First-principles data

DFT (PBEsol) gives Ga4N2PAs in I-4 a lowest ω_opt(Γ) (< 0 if imaginary) of 111.2 cm⁻¹, an average lattice thermal conductivity at 300 K of 37.53 W/(m K), a basal-plane (⊥ c) lattice thermal conductivity at T = 300 K of 38.80 W/(m K), a phonon thermal conductivity along the c-axis at 300 K of 35.01 W/(m K) and a direction-averaged lattice contribution to the thermal conductivity at 300 K with every element isotopically pure of 38.79 W/(m K).